Calculations on ordered Ba0.5Sr0.5TiO3 (Amm2, orthorhombic) ((001) in-plane biaxial strain of -1.2%) with rigid-ion Morse (force field) (remark: doubtful; without LO-TO splitting) yield a maximum zone-center phonon frequency (no LO-TO splitting) of 712 cm^-1.
With r²SCAN0, we obtain for ordered Cd0.25Zn0.75S0.5Se0.5 (P3m1, trigonal) (+1.2% uniaxial strain parallel to [1-100]) a calculated energy gap of 2.7 eV.